{"formula": "a shorted capacitor of polar (Pca21) Hf0.5Zr0.5O2 (001) between RuAl(110) electrodes", "case": "8 cation planes thick, ordered alloy, CsCl-type RuAl strained to fit the film, abrupt single-domain model, polarization counted from cubic fluorite, with 1 O removed for each outermost cation at its top interface, polarized away from the top interface, at the interface that the polarization points toward", "xc": "r2SCAN+rVV10", "remark": "not checked against measurements; the film reconstructed here", "number of contacts from film O to electrode Al, normalized by interface area [per nm²]": 5.0, "shortest O(film)–Al(electrode) distance [Å]": 1.82, "average contact length d_avg from oxygen in the film to aluminum in the electrode [Å]": 1.92, "number of contacts from film O to electrode Ru, normalized by interface area [per nm²]": 5.0, "shortest O(film)–Ru(electrode) distance [Å]": 2.18, "average contact length d_avg from oxygen in the film to ruthenium in the electrode [Å]": 2.25}